First-principles data

paramontroseite vanadium dioxide; r2SCAN; density: 4.35 g/cm³; energy above competing phases: 68 meV/atom; cohesive energy: 6.02 eV/atom; states at Fermi level: 0.41 per eV per atom [experimental value: density = 4 g/cm³ (paramontroseite, orthorhombic); VO2 (P21/c): cohesive energy = 5.96 eV per atom (heats of formation)]
AlSiCN [Pna2<sub>1</sub>]; diffusion Monte Carlo on cohesion (with LDA's fixed nodes, against r²SCAN); correction by diffusion Monte Carlo to the cohesive energy: 0.04 eV per atom
ScIn<sub>3</sub>O<sub>6</sub> [P6/mmm]; r2SCAN; formation energy: -2.14 eV per atom
Sc2Ni3Si [P63/mmc]; r2SCAN; net magnetic moment: 0.00 μB per atom
CaNbSe<sub>3</sub> [R-3]; constrained RPA (on r²SCAN's bands without spin); Hund's coupling J in the frontier d bands by constrained RPA: 0.22 eV; ratio of the cost of moving an electron between two ions to its orbitals' spread by hopping: 0.84; ratio U/W of the frontier d bands by constrained RPA: 1.38; repulsion U in the frontier d bands by constrained RPA: 1.7 eV
Cu<sub>5</sub>In<sub>3</sub> [Pmm2]; r2SCAN; formation energy: 0.03 eV per atom
Ca<sub>4</sub>As<sub>6</sub>O<sub>19</sub> [I23]; r2SCAN; net magnetic moment: 0.00 μB per atom
ordered Ge<sub>0.25</sub>Si<sub>0.75</sub> [R-3m]; r2SCAN; net magnetic moment: 0.00 μB per atom
Ba<sub>2</sub>NiAlN<sub>3</sub> [Pmc2<sub>1</sub>]; r2SCAN; net magnetic moment: 0.00 μB per atom
SrCoO<sub>2</sub> [Pmn2<sub>1</sub>]; r2SCAN; formation energy: -2.02 eV per atom
Sb3S4 [P21/m]; r²SCAN+rVV10; formation energy: -0.19 eV per atom
PdInF<sub>5</sub> [P6<sub>3</sub>/mmc]; r2SCAN; density: 6.36 g/cm³; energy above competing phases: 266 meV/atom; cohesive energy: 3.50 eV/atom
RbBaLuIrO<sub>6</sub> [F-43m]; r2SCAN; formation energy: -2.28 eV per atom
MgNiFeSnSe4 [P63mc]; HSE06+D3; computed band gap: 0.23 eV
CuMg2InSe4 [I-42m], light: 638, lifetime: 1, gap: HSE06, bands: semilocal; HSE06, with r²SCAN's spin-orbit correction; computed band gap in the cell: 1.83 eV
RbHg2O2 [P-1]; r2SCAN; volume: 22.7 Å³ per atom
Ca1 I4 Na4 S1 [I4/mmm, #139]; HSE06; computed least direct gap: 4.26 eV; computed band gap with spin-orbit coupling: 4.19 eV
(01-12)-oriented α-alumina surface; r2SCAN; surface energy: 1.94 J/m² [experimental value: Al2O3 (R-3c): mean surface energy = 1 J/m² (from equilibrium with liquid nickel, sessile drop)]
YZrO<sub>2</sub>N [P6<sub>3</sub>cm]; the RPA on formation and cohesion (on r²SCAN's orbitals) (remark: from hcp Zr); formation energy by the RPA: -3.11 eV per atom
Eu3Dy2Si3 [Pnma]; r2SCAN; density: 6.69 g/cm³; energy above competing phases: 89 meV/atom; states at Fermi level: 0.71 per eV per atom
(111)-oriented FrK<sub>2</sub>As surface [Fm-3m]; PBEsol (remark: perhaps lowered by a distortion); surface energy: 0.15 J/m²
Ca<sub>2</sub>ZrO<sub>4</sub> [Cmmm], spin polarization neglected; r2SCAN; formation energy: -3.41 eV per atom
(110)-oriented Ca<sub>2</sub>MgMn<sub>2</sub>O<sub>2</sub>N<sub>2</sub> surface [I4/mmm]; r2SCAN (remark: perhaps lowered by a distortion); surface energy: 1.63 J/m²
W<sub>2</sub>Au<sub>3</sub>P<sub>5</sub> [Pmn2<sub>1</sub>]; r²SCAN+rVV10; density: 11.57 g/cm³; energy above competing phases: 117 meV/atom; cohesive energy: 4.76 eV/atom; states at Fermi level: 0.19 per eV per atom
RhTaMoO<sub>7</sub> [P1], spin polarization neglected; r²SCAN+rVV10; formation energy: -2.16 eV per atom
ScAlTiO5 [Pbam]; r2SCAN; volume: 10.2 Å³ per atom
In2NbO3 [Cmcm]; r2SCAN; formation energy: -1.77 eV per atom
Na<sub>4</sub>MgIn<sub>2</sub>TiS<sub>8</sub> [C2/m]; HSE06; volume: 20.0 Å³ per atom
Ta<sub>4</sub>CuC [P-3m1]; r2SCAN; density: 14.37 g/cm³; energy above competing phases: 220 meV/atom; cohesive energy: 7.36 eV/atom; states at Fermi level: 0.90 per eV per atom
Mn2O3 [R-3], (0001) surface; r²SCAN+U; ionization potential: 4.48 eV
Cu2MnGeO4 [Pmn21]; r²SCAN+U; volume: 12.2 Å³ per atom
Ge (germanium) [I4<sub>1</sub>/a]; r2SCAN; density: 5.80 g/cm³; energy above competing phases: 183 meV/atom; cohesive energy: 3.70 eV/atom; states at Fermi level: 0.05 per eV per atom [experimental value: Ge (Fd-3m): cohesive energy = 3.85 eV per atom (experimental); Ge (fcc, Fd-3m): density = 5.32 g/cm³ (293 K)]